clean Cu(111) surface, reaction Cu(dmap)2 → C10H23CuN2O2* + H* (by C-H scission; Cu(dmap)2 = bis(1-dimethylamino-2-propoxo)copper), 1.48 nm² cell, gas at 10 Pa by transition-state theory on optB88-vdW//r2SCAN+rVV10 (remark: r2SCAN+rVV10 missed its lab check on sticking probabilities; a lower, reacted state exists; assumes that the H is carried off; with estimated vibrations) -> log10 of the net rate per site in s⁻¹, ignoring competing reactions (150 °C) 1.3, log10 of the net rate per site in s⁻¹, ignoring competing reactions (250 °C) 3.4, log10 of the net rate per site in s⁻¹, ignoring competing reactions (350 °C) 4.1, log10 of the net rate per site in s⁻¹, ignoring competing reactions (450 °C) 4.1
amorphous HfO₂ with 6.7 OH per 100 Å² of surface, reaction [C4H9S]* + Y(MeCp)3 → MeCp* + [C4H9S]Y(MeCp)2 (Y(MeCp)3 = tris(methylcyclopentadienyl)yttrium) at a full inhibitor layer of butanethiol (bound by BuSH + OH* → C4H9S* + H2O; 3.3 per nm²), 1.19 nm² cell, gas at 10 Pa by transition-state theory on rev-vdW-DF2//r2SCAN+rVV10 (remark: not checked against measurements; crowded by its periodic images; from a constrained structure, not a true saddle; in the adsorbed product the ligand only bridges to the surface; one patch of a glass that a learned potential made; with estimated vibrations) -> log10 of the net rate per site in s⁻¹, ignoring competing reactions (150 °C) -10.4, log10 of the net rate per site in s⁻¹, ignoring competing reactions (250 °C) -9.1, log10 of the net rate per site in s⁻¹, ignoring competing reactions (350 °C) -8.1
bare W(110), reaction MoCl5 → MoCl4* + Cl* at a full inhibitor layer of phenol (bound by phenol → C6H5O* + ½ H2; 2.7 per nm²), 1.48 nm² cell, gas at 10 Pa by transition-state theory on rev-vdW-DF2//r2SCAN+rVV10 (remark: not checked against measurements; a higher saddle may lie on the way; other bonds change too; the inhibitors move aside, over an unknown barrier; the product can fall back, so it assumes a further step that takes 1 s; with estimated vibrations) -> log10 of the net rate per site in s⁻¹, ignoring competing reactions (250 °C) 0.4, log10 of the net rate per site in s⁻¹, ignoring competing reactions (400 °C) -1.8, log10 of the net rate per site in s⁻¹, ignoring competing reactions (550 °C) -4.0
amorphous SiO₂ with 4.1 OH per 100 Å² of surface, reaction [C7H17NO2Si]H* + Ru(EtCp)2 → [C7H17NO2Si]Ru(EtCp)* + EtCpH (Ru(EtCp)2 = bis(ethylcyclopentadienyl)ruthenium) at a full inhibitor layer of (3-aminopropyl)triethoxysilane (bound by APTES + H* → SiC7H18NO2* + C2H6O; 1.4 per nm²), less one molecule per cell,, 1.45 nm² cell, gas at 10 Pa by transition-state theory on HSE06-D3(BJ)//r2SCAN+rVV10 (remark: not checked against measurements; an unconfirmed saddle; one patch of a glass that a learned potential made; other bonds change too; the separated products may be too high; the slab has a lower form; with estimated vibrations) -> log10 of the net rate per site in s⁻¹, ignoring competing reactions (250 °C) -23.7, log10 of the net rate per site in s⁻¹, ignoring competing reactions (350 °C) -20.4
bare Ru(0001), reaction Ru(EtCp)2 → C14H17Ru* + H* (by C-H scission; Ru(EtCp)2 = bis(ethylcyclopentadienyl)ruthenium) at a full inhibitor layer of (dimethylamino)dimethyl(octyl)silane (bound by SiMe2(nOct)(NMe2) → SiC12H28N* + ½ H2; 1.9 per nm²), less one molecule per cell,, 1.57 nm² cell, gas at 10 Pa by transition-state theory on r2SCAN+rVV10 (remark: not checked against measurements; assumes that the H is carried off; the reference layer relaxed to a lower form; with estimated vibrations) -> log10 of the net rate per site in s⁻¹, ignoring competing reactions (150 °C) 4.0, log10 of the net rate per site in s⁻¹, ignoring competing reactions (250 °C) 3.8, log10 of the net rate per site in s⁻¹, ignoring competing reactions (350 °C) 3.2
TiN(111) surface with 1 ML of NH at the lattice positions of the next N layer, reaction N-H* + MoOCl4 → N-MoCl4(OH)*, 0.93 nm² cell, gas at 10 Pa by transition-state theory on r2SCAN+rVV10 (remark: this method missed its lab check on sticking probabilities; crowded by its periodic images; the adsorbed molecule is an ion; the product can fall back, so it assumes a further step that takes 1 s) -> log10 of the net rate per site in s⁻¹, ignoring competing reactions (150 °C) -15.0, log10 of the net rate per site in s⁻¹, ignoring competing reactions (250 °C) -12.2, log10 of the net rate per site in s⁻¹, ignoring competing reactions (350 °C) -10.4, log10 of the net rate per site in s⁻¹, ignoring competing reactions (450 °C) -9.0